Formula & Symmetry & Case & Functional & Remark & Result \\
\hline
Sc6PdAuIn4 & I4/mmm & - & hybrid DFT (HSE06) & - & density of states within about 0.4 eV of the Fermi level 0.475 states/eV per atom \\
CaLaCd2Si2 & Imm2 & - & DFT (r2SCAN) & - & mean distance from Ca to its 12 nearest neighbours 3.336 Å \\
Ta2V2GeSi & P4mm & - & DFT (PBEsol) & doubtful: the cell is unstable against strain in DFT & elastic constant C11 239.4 GPa; elastic constant C12 255.4 GPa; elastic constant C13 130.6 GPa; elastic constant C33 398.8 GPa; elastic constant C44 111.8 GPa \\
intermetallic HfCo5 & Cmmm, no. 65 & - & DFT (r2SCAN) & - & density of states within about 0.2 eV of the Fermi level 0.630 states/eV per atom; spin polarisation near the Fermi level -56.77 %; largest spin moment on one atom 1.775 μB \\
intermetallic NbRh2Cu & P4/mmm, no. 123 & - & PET-OMat-S (machine-learned potential) & - & lowest optical phonon at the zone centre (negative if imaginary) 129.7 cm⁻¹ \\
Cu4Zn2Si2Se5S3 & P1 & +2.25% shear strain between [001] and [100] & hybrid DFT (HSE06) & - & theoretical band gap 2.09 eV \\
V2S3 (vanadium sulfide) & R-3c, no. 167 & under an applied pressure of 4 GPa & N12 & - & volume 14.2 Å³ per atom \\
NaBaAs & P4/nmm & - & DFT (PBEsol) & - & formation energy -0.85 eV per atom \\
TaNb2TiC4 (tantalum niobium titanium carbide) & P3m1, no. 156 & - & DFT (PBEsol) & - & formation energy -0.20 eV per atom \\
PtSi2 (platinum silicide) & Cmce, no. 64 & - & r2SCAN+SOC & - & theoretical band gap 0.00 eV \\
Ta2TiSi2C5 & P3m1, no. 156 & - & DFT (r2SCAN) & - & lowest optical phonon at the zone centre (negative if imaginary) 55.87 cm⁻¹ \\
SnSi2O6 & C2, no. 5 & - & DFT (r2SCAN) & - & density 3.566 g/cm³; mean distance to the nearest neighbour 1.652 Å; lattice constant a 9.214 Å; lattice constant b 4.837 Å; lattice constant c 5.660 Å; β of the conventional cell 90.58 ° \\